Crystal & System & Theory & Remark & Result \\
\hline
(0001) surface of ruthenium with every fcc hollow occupied by one hydrogen atom & C atom (bonded to 2 H, O and C; one of 3 alike) of intact adsorbed (3-aminopropyl)triethoxysilane, surface coverage 0.63 nm⁻² & r2SCAN ΔSCF on r2SCAN+rVV10 geometries & not checked against measurements; at best metastable, as a reacted form is lower & core-level C 1s binding-energy shift (relative to C bonded to 2 H, O and C in gaseous APTES, after adding the adsorbate-free surface's work function) -0.53 eV; initial-state part of the C 1s shift (relative to C bonded to 2 H, O and C in gaseous APTES, after adding the adsorbate-free surface's work function) 0.90 eV; final-state (screening) part of the C 1s shift (relative to C bonded to 2 H, O and C in gaseous APTES, after adding the adsorbate-free surface's work function) -1.43 eV \\
MnCl₂(10-14) slab & reaction Mn(OH)* + Cl* + H2O(g) → Mn(OH)2* + HCl(g) at a top Mn atom (originally bonded to 5 Cl), 1.58 nm² surface cell & HSE06-D3(BJ)//r2SCAN+rVV10 & not checked against measurements & ligand-uptake reaction energy 0.61 eV \\
La-doped m-HfO₂ (P21/c), 6.25 cat% La, with 1.56% compensating O vacancies & in-plane lattice fixed to the polar phase's (111) plane at +3% biaxial strain, most stable orientation of this phase, one Hf₃₀La₂O₆₃ special quasirandom structure & PBEsol & not checked against measurements & minimum pseudocubic lattice parameter 4.994 Å; pseudocubic lattice parameter bpc, with apc ≤ bpc ≤ cpc 5.160 Å; maximum pseudocubic lattice parameter 5.343 Å \\
amorphous Al2O3 between TaN(001) electrodes with 4.8 more O per nm² & Al atom (bonded to 5 O at 1.75 to 1.99 Å; bonded to the added O; 3.8 Å into the amorphous Al2O3 from the electrode's outer plane) at interstitial O (2.0 Å into the amorphous Al2O3 from the electrode's outer plane) in a stack & PBEsol ΔSCF on r2SCAN geometries & atoms' shifts narrowly missed their lab check; one small model of the interface; the stack has a lower, rebuilt form; includes a wider rearrangement of the stack; atoms move off their sites; the frozen core made Al's shifts 12% off in test molecules & XPS binding-energy shift of Al 2p from the same atom's defect-free value -0.68 eV; contribution of initial-state effects to the aluminum 2p XPS shift compared with the same atom without the defect -0.70 eV; Al 2p ΔBE, final-state part (with defect minus without, same atom) 0.02 eV \\
product complex for the gas-phase ligand-exchange reaction WHBr₄ + AlH₃ → WH₂Br₃ + AlH₂Br & doublet state & ωB97X-V & - & r(W–Br) of the scissile bond 4.51 Å; W-Br MBO (bond broken on reaction) 0.02; r(Al–H) of the scissile bond 3.12 Å; Al-H MBO (bond broken on reaction) 0.00; W-H bond distance (bond that forms during the reaction) 1.67 Å; bond order (Mayer) of the W–H bond formed on going from reactants to products 0.94 \\
the aqueous cleavage of the Si-O bond of SiF3-OGa(OH)2(H2O) (a cluster model of a silicate of Ga) by HF & 3 further explicit waters, etchant at 1 mol/L, associative path & B3LYP-D4/C-PCM & this method missed its lab check; the metal has fewer neighbors than in many solids, so may react far more easily than its film; the metal may hold too few waters; forms with a further bridge, which can be much lower, were left out & free energy rise between the two structures that determine the ωB97M-V barrier (25 °C) 27.1 kJ mol⁻¹ \\
vacancy-compensated La-doped Pca2₁ Hf₀.₅Zr₀.₅O₂, La on 12.5% of cation sites and vacancies on 3.12% of O sites & in-plane lattice fixed to the polar phase's (111) plane at 0% biaxial strain, most stable orientation of this phase, one Hf₁₄Zr₁₄La₄O₆₂ special quasirandom structure & r2SCAN & not checked against measurements & minimum pseudocubic lattice parameter 5.140 Å; pseudocubic lattice parameter bpc, with apc ≤ bpc ≤ cpc 5.182 Å; maximum pseudocubic lattice parameter 5.295 Å \\
oxygen vacancy with 2 adjacent Hf replaced by 2 La near the interface between amorphous HfO₂ and amorphous SiO₂ & 1.2 Å deep in a-HfO₂, measured from interface 1 & HSE06 & one site in one model; a nearby site is lower; a lower state of another sort isn't counted; a lower structure may be missing; a hybrid's energy for a metal is a doubtful reference; not checked against measurements & passivation reaction energy (negative if exothermic) exchanging atoms with double hcp La and hcp Hf (Fermi level at mid-gap of amorphous HfO2) -1.20 eV \\
amorphous In-Ga-Zn oxide (In:Ga:Zn = 1:4:1) & In atom (neighbours O at 2.14, 2.14, 2.20, 2.22 and 2.31 Å; nearest metal Zn at 3.06 Å; 2.12 Å from the defect) at an O vacancy with one H 4.3 Å away (charge 0; as H on metal; the missing O was bonded to 3 Ga; the metals nearest to the vacant site are Ga at 1.7 Å, Zn at 2.0 Å, In at 2.1 Å, Ga at 3.1 Å and Zn at 3.4 Å) & LAK on r2SCAN geometries & not checked against measurements; a learned potential made the glass; the isotropic part lacks core polarization; this form is never the stable one in HSE06 & isotropic ¹¹⁵In HFCC 792 MHz; principal hyperfine parameter Aii of ¹¹⁵In (smallest in magnitude) 751 MHz; A_mid(¹¹⁵In) (hyperfine principal value of intermediate magnitude) 752 MHz; ¹¹⁵In hyperfine coupling tensor principal component (largest in magnitude) 873 MHz \\
corundum (alumina) & Zr substitutional on Al next to a N substitutional on O (ZrAl–NO), charge +1, spin 1/2, about C1 symmetry, nucleus: Al with 5 O at 1.81 to 2.03 Å and 1 N at 1.93 Å, 1.93 Å from the atom with the most spin & DD-PBE0 on HSE06 geometries & the sign means little, as η is near 1 & ²⁷Al nuclear quadrupole coupling constant (NQCC) 4.30 MHz \\
GeO₂/Ge(001) stack & O atom (bonded to 2 Ge at 1.76 to 1.77 Å with an angle of 154°; 1.8 Å from the defect's centre; 0.5 Å into the Ge from the interface) at a Ge dangling bond (backed by two Ge and one O) (charge 0; spin moment 1 μB; 0.8 Å into the Ge from the interface) in a stack & r2SCAN ΔSCF on HSE06 geometries & atoms' shifts narrowly missed their lab check; one small model of the interface; the mean of any spin-split line; includes this model's interface dipole & O 1s binding energy shift relative to the average inside the defect-free amorphous GeO₂ -1.41 eV \\
reaction Al(CH3CH(CH2)CH3)3* → Al(CH3CH(CH2)CH3)2* + CH3CH(CH2)CH3* on Al-terminated RuAl(100) precovered with 2.5 (Cp) per nm² & surface cell area 1.61 nm² & rev-vdW-DF2 & this method missed its lab check on clean surfaces' barriers; the clean surface was searched harder than the layer; it binds differently on the clean surface & transition-state energy relative to that on the clean surface, both referenced to the gas phase 0.82 eV \\
non-crystalline In-Zn oxide of metal composition In:Zn = 5:1 & O atom (bonded to 3 In; 2.98 Å from the defect) at an O vacancy with one H 3.7 Å away (charge -1; as H on metal; the missing O was bonded to 3 In; the metals nearest to the vacant site are In at 1.9 Å, In at 2.0 Å, In at 2.4 Å, In at 2.7 Å and Zn at 4.0 Å) & r2SCAN & such values missed their lab check; a learned potential made the glass; the structure isn't a minimum in HSE06; it may ionize in a larger cell; metals trap two of the electrons, and in HSE06 such forms are almost never as stable as charge +1; the sign means little, as η is near 1 & C_Q (e²qQ/h) of ¹⁷O 4.26 MHz; η (EFG) 0.98 \\
near-interface Si dangling bond with three Si back-bonds at HfO₂/Si(001) & 0.7 Å into the Si from interface 2, the lower (001) face of Si against HfO2, total charge 0, reaction: Si-H + H2O → Si-OH + H2 & r2SCAN + transition-state theory with a kT/h prefactor & one path at one site in one model; an end point may not be fully relaxed; more than one step, with one saddle converged; not checked against measurements & log10 of the forward rate constant (s⁻¹) from the ZPE-corrected barrier at 125 °C 3.6; log10 of the forward rate constant (s⁻¹) from the ZPE-corrected barrier at 400 °C 7.6 \\
non-crystalline Ga-Zn oxide of metal composition Ga:Zn = 2:1 & Ga atom (bonded to 4 O at 1.85 to 1.90 Å), quenched structure 8, no defects & HSE06 on r2SCAN geometries & such values missed their lab check; a learned potential made the glass & C_Q (e²qQ/h) of ⁷¹Ga -16.5 MHz \\
V_Ga near the Al₂O₃/(110)-oriented In₀.₅Ga₀.₅As interface & 5.0 Å into the In₀.₅Ga₀.₅As from interface 1, the upper (110) face of In₀.₅Ga₀.₅As against Al₂O₃, site bonded to 4 As & HSE06 & one site in one model; a metastable level; not converged with the cell's size; this method missed its lab check; includes rebonding & vertical charge transition level above the In₀.₅Ga₀.₅As VBM (charge -2 → -1) -0.02 eV; relaxation energy after the vertical transition from charge -2 to -1 0.19 eV; total mass-weighted displacement, -1/-2 22.8 amu^½ Å \\